## V2WMoS8 [Pmm2], -3% biaxial strain in the (010) plane
PBE+D3(BJ) results
lattice constant a: 3.050 Å
lattice constant b: 11.89 Å
lattice constant c: 5.288 Å
density: 5.527 g/cm³
mean distance to the nearest neighbour: 2.333 Å
shortest distance from Mo to its first shell of neighbours: 2.367 Å